Simulation summary

At the HSE06 level, a (010) film of FrNa₂Bi (ca. 8 Å thick, in the ordered crystal's own setting, outermost Na sites occupied by Li) shows a VBM depth below vacuum of 3.5 eV.

At the optPBE-vdW level, a (11-20)-oriented ordered Mg₀.₅Hg₀.₅I surface [R-3m, no. 166] (8.2-Å-thick slab) (remark: doubtful: the cells may differ in a second way, such as a distortion that only some of them made, so their differences needn't come from the stated change) shows a VBM depth below vacuum of 5.6 eV.

According to SCAN, a (010)-oriented PbSn₂Te₃ surface [Immm, no. 71] (9.5-Å-thick slab) has a VBM depth below vacuum of 4.3 eV.

According to HSE06, a (101)-oriented scheelite LuVO₄ surface (4.5-Å-thick slab) has a VBM depth below vacuum of 8.1 eV.

At the r2SCAN level, a (010)-oriented MgHgZnS₃ surface [Imm2, no. 44] (6.0-Å-thick slab) shows a VBM depth below vacuum of 5.8 eV.

According to LDA, a sheet of gamma-InSe [R3m, no. 160] (3 monolayers) has a VBM depth below vacuum of 5.7 eV.

According to rVV10, a sheet of ordered MoS₀.₅Se₁.₅ [Pmc2₁, no. 26] (1-layer slab) (remark: doubtful) has a VBM depth below vacuum of 5.8 eV.

According to LDA, the (100) surface of GeSc2Te4 [I-4m2] (8.7 Å film) has a VBM depth below vacuum of 5.0 eV.

According to HSE06, the (11-20) surface of Mg4ZnSe5 [R3m] (8.3 Å film) has a VBM depth below vacuum of 6.7 eV.

According to HSE06+D3(BJ), a sheet of ordered Hf₀.₅Zr₀.₅SSe [C2/m, no. 12] (1-layer slab) has a VBM depth below vacuum of 6.5 eV.

At the HSE06 level, the (100) surface of SrInN [P4/nmm] (7.7 Å film) (remark: doubtful: this k-mesh is coarse for a metal) shows a VBM depth below vacuum of 3.2 eV.

According to HISS, a (11-20)-oriented ordered In₀.₂₅Ga₀.₅Al₀.₂₅P surface [P3m1, no. 156] (9.8-Å-thick slab) has a VBM depth below vacuum of 6.2 eV.

According to HLE17, a sheet of BaSeS [Cmcm, no. 63] (1-layer slab) has a VBM depth below vacuum of 6.1 eV.

According to HSE06, a (001)-oriented Ag₂GeS₃ surface [P2₁/c, no. 14] (11.7-Å-thick slab) has a VBM depth below vacuum of 6.2 eV.

At the r2SCAN+D3(BJ) level, a sheet of HfZr2S3Te3 [P1] (3 layers) shows a VBM depth below vacuum of 5.1 eV.

At the HSEsol level, a (11-20)-oriented Sr₂CuO₂Br surface [R-3m, no. 166] (6.0-Å-thick slab) shows a VBM depth below vacuum of 4.3 eV.

According to PBEsol, a (100)-oriented ordered ZnS₀.₈Te₀.₂ surface [I-4, no. 82] (4.3-Å-thick slab) has a VBM depth below vacuum of 5.7 eV.

According to r2SCAN, a (100)-oriented IrF₄ surface [Fdd2, no. 43] (14.0-Å-thick slab) has a VBM depth below vacuum of 7.4 eV.

At the HSE06 level, a (100)-oriented Ag₂SnTe₃ surface [Cmc2₁, no. 36] (13.5-Å-thick slab) shows a VBM depth below vacuum of 5.3 eV.

At the r2SCAN level, the (100) surface of LaZnSi [I-4m2] (4.2 Å film) shows a VBM depth below vacuum of 2.9 eV.

At the MS0 level, the (100) surface of Li2AcBS4 [I-42m] (15.8 Å film) shows a VBM depth below vacuum of 6.2 eV.

At the optPBE-vdW level, a (110)-oriented Ga₂SiSe surface [I-42d, no. 122] (8.0-Å-thick slab) shows a VBM depth below vacuum of 5.2 eV.

At the HISS+SOC level, a sheet of ZrSnS3Se [Pmn21] (5 layers) (remark: doubtful) shows a VBM depth below vacuum of 6.9 eV.

According to HSE06, a (110)-oriented AuSnInSe₃ surface [Cmcm, no. 63] (11.5-Å-thick slab) has a VBM depth below vacuum of 5.7 eV.

According to HISS, a (010)-oriented ordered AlP₀.₈As₀.₂ surface [Cm, no. 8] (3.9-Å-thick slab) has a VBM depth below vacuum of 6.8 eV.

At the r2SCAN level, the (010) surface of SnSi3 [Imm2] (6.6 Å film, hydrogen-capped) shows a VBM depth below vacuum of 4.6 eV.

According to HISS, a (001)-oriented CaZnAs surface [C2/m, no. 12] (12.7-Å-thick slab) has a VBM depth below vacuum of 3.4 eV.

According to WC, a (001)-oriented CaMgGe surface [Pnma, no. 62] (16.6-Å-thick slab) has a VBM depth below vacuum of 2.5 eV.

At the HSE12s+SOC level, a (11-20)-oriented CaAl2Si2-type BaMg₂As₂ surface (6.7-Å-thick slab) shows a VBM depth below vacuum of 4.1 eV.

According to HSE06, the (100) surface of BiMnO3 [Pnma] (11.2 Å film) has a VBM depth below vacuum of 5.9 eV.

At the HSE06@PBE level, a (11-20)-oriented PbCdSTe surface [R3m, no. 160] (4.2-Å-thick slab) shows a VBM depth below vacuum of 5.6 eV.

According to revTPSS, a (100)-oriented MgPb₄S₄Se surface [Imm2, no. 44] (4.1-Å-thick slab) has a VBM depth below vacuum of 4.8 eV.